{"compound": "substitutional H on a top-layer site of the ferromagnetic Ni(111) surface", "system": "H displaced to one side of the vacant site, energy includes forming the vacancy", "method": "RPBE on rescaled rev-vdW-DF2 geometries", "remark": "the same calculation in rev-vdW-DF2 missed its lab check on pure metals; metastable, as the impurity lies lower away from the site", "E_f(H_Ni) with μ_H = ½ E(H₂, g) and μ_Ni from ferromagnetic bulk Ni [eV]": 0.76, "solute segregation energy (zero at the corresponding site 4.0 Å deep, negative where this site is more stable) [eV]": -0.66}